HISS predicts that Ru at an interstitial site in baddeleyite-type HfO2 (net spin moment: 0 μB for charge 0, 1 μB for charge -1, metastable defect configuration for charge -1) (remark: one charge is never the lowest (negative U); such values missed their lab check) has a relaxation energy (charge 0, from the geometry of charge -1) of 0.63 eV, a Huang Rhys factor (charge 0, from the geometry of charge -1) of 15, an effective phonon energy (charge 0, along the 0/-1 configuration coordinate) of 30 meV, a relaxation energy (charge -1, from the geometry of charge 0) of 0.55 eV, a Huang Rhys factor (charge -1, from the geometry of charge 0) of 13 and an effective phonon energy (charge -1, along the 0/-1 configuration coordinate) of 28 meV.